Computed values

crystal  system  method  remark  quadrupole coupling C_Q of ⁷¹Ga [MHz]  field-gradient asymmetry η
low-density amorphous structure of InGaZnO<sub>4</sub> at 4.75 grams per cubic centimetre  Ga atom (bonded to 4 O; 2.94 Å from the defect) at interstitial H (charge +1; as a hydroxyl; nearest metals Zn at 2.3 Å, Zn at 2.4 Å, In at 2.6 Å, Zn at 2.7 Å and Ga at 2.9 Å)  r2SCAN  such values missed their lab check; a learned potential made the glass  -18.4  0.72